DFT results

We ran r2SCAN+rVV10 on the (10-1) surface of monoclinic zirconium triselenide (P21/m) (outermost layer half a plane of Se, subsurface Zr, half a plane of Se and Se, from the bulk band edges) and found that its VBM depth below vacuum is 5.26 eV.
When the (11-1) surface of monoclinic IrCuSr3O6 (C2/c) (outermost layer Sr, subsurface Sr and 2 O, from the bulk band edges) is calculated with HSE06, the VBM depth below vacuum is 3.07 eV.
We ran r2SCAN on the (100) surface of Ba8HfTi7O24 (I4mm) (ending in HfTi7O16 over Ba8O8, from the bulk band edges) and found that its VBM depth below vacuum is 6.65 eV.
When the (010) surface of NaPr2OsO6 (P21/c) (ending in O over O, from the bulk band edges) is calculated with r2SCAN (remark: 4f levels left out), the VBM depth below vacuum is 4.98 eV.
We ran HSE06 on the (011) surface of monoclinic C5H6O6U (P21/c) (outermost layer half a plane of O, subsurface H, from the bulk band edges) and found that its VBM depth below vacuum is 8.65 eV.
When the (101) surface of tetragonal Cr2Ba2CsF11 (I4/mmm) (outermost layer half a plane of Cs, subsurface 2 F, from the bulk band edges) is calculated with HSE06, the VBM depth below vacuum is 6.90 eV.
When the (101) surface of tetragonal Pb2KBr5 (I4/mcm) (outermost layer half a plane of Br, subsurface Br and Pb, from the bulk band edges) is calculated with HSE06, the VBM depth below vacuum is 7.06 eV.
We ran HSE06 on the (110) surface of monoclinic Fe2Ba2LiN3 (C2/c) (outermost layer N, subsurface Fe, from the bulk band edges) and found that its VBM depth below vacuum is 2.46 eV.
When the (10-10) surface of trigonal FeY6Si2S14 (P3) (outermost layer S, subsurface S and Y, from the bulk band edges) is calculated with r2SCAN, the VBM depth below vacuum is 5.20 eV.
When the (11-1) surface of monoclinic FeCuAg2F7 (C2/c) (outermost layer 2 F, subsurface F, from the bulk band edges) is calculated with r2SCAN+U, the VBM depth below vacuum is 6.65 eV.
We ran HSE06 on the (102) surface of tetragonal CdHg2MgS4 (I-42m) (outermost layer CdHg2MgS4, subsurface CdHg2MgS4, from the bulk band edges) and found that its VBM depth below vacuum is 6.48 eV.
When the (10-11) surface of rhombohedral KPO2NH (R-3) (outermost layer O, subsurface KO, from the bulk band edges) is calculated with HSE06, the VBM depth below vacuum is 7.62 eV.
We ran HSE06 on the (30-1) surface of Y2SnSe4 (C2/m) (ending in 2 Se over Y, from the bulk band edges) and found that its VBM depth below vacuum is 4.88 eV.
We ran r2SCAN on the (001) surface of cupromolybdite (Mo2Cu3O9) (outermost layer O, subsurface O and Mo, from the bulk band edges) and found that its VBM depth below vacuum is 8.14 eV.
We ran HSE06 on the (110) surface of monoclinic Tb3Si2S8I (C2/c) (outermost layer I, subsurface Tb, from the bulk band edges) (remark: 4f levels left out) and found that its VBM depth below vacuum is 6.99 eV.
We ran r2SCAN on the (11-20) surface of hexagonal Ga2CuAgO4 (P-6m2) (outermost layer Ga2CuAgO4, subsurface Ga2CuAgO4, from the bulk band edges) and found that its VBM depth below vacuum is 4.65 eV.
When the (010) surface of monoclinic NbCa7Si2N9 (P21/m) (outermost layer Ca, subsurface 2 Ca, from the bulk band edges) is calculated with HSE06, the VBM depth below vacuum is 3.14 eV.
We ran r2SCAN on the (100) surface of half-Heusler AlLiSi (outermost layer half a plane of LiAl, subsurface Si, from the bulk band edges) and found that its VBM depth below vacuum is 3.64 eV.
When the (100) surface of CuGaSiSe4 (I-4) (ending in half a plane of Se over CuGaSi, from the bulk band edges) is calculated with r2SCAN, the VBM depth below vacuum is 6.05 eV.
When the (010) surface of PdO2 (Pnnm) (ending in half a plane of O over Pd, 2 O and Pd, from the bulk band edges) is calculated with HSE06, the VBM depth below vacuum is 9.00 eV.
When the (010) surface of alpha-copper(II) orthovanadate (outermost layer half a plane of Cu, subsurface O, from the bulk band edges) is calculated with r2SCAN, the VBM depth below vacuum is 6.92 eV.
When the (100) surface of Hf3Ni4Sb4 (I-42m) (ending in 2 Ni over Hf3Sb4, from the bulk band edges) is calculated with r2SCAN, the VBM depth below vacuum is 4.36 eV.
When the (001) surface of Sr2InNbO6 (P21/c) (ending in O over 2 Sr, from the bulk band edges) is calculated with HSE06, the VBM depth below vacuum is 5.21 eV.
We ran HSE06 on the (102) surface of tetragonal lanthanum copper oxyselenide (P4/nmm) (outermost layer CuO, subsurface Se, from the bulk band edges) and found that its VBM depth below vacuum is 4.44 eV.